{"formula": "amorphous SiO2 with 4.1 F atoms/nm²", "case": "N atom (bonded to C and Mo; one of 2 alike) of intact adsorbed Mo(NtBu)2(NMe2)2, coverage 0.69 per nm²", "xc": "r2SCAN+rVV10", "remark": "one small patch, and a learned potential made the glass; the surface is metastable, as it has a lower form", "N–C bond length [Å]": 1.44, "N–Mo bond length [Å]": 1.74, "Δz above the uppermost heavy atom of the adsorbate-free surface [Å]": 1.4}